DFT results

* Ti₂SiGe₃ (C222₁): GGA-PBE density of states within about 0.4 eV of the Fermi level 0.373 states/eV per atom, energy relative to the C2 order -6.046 meV/atom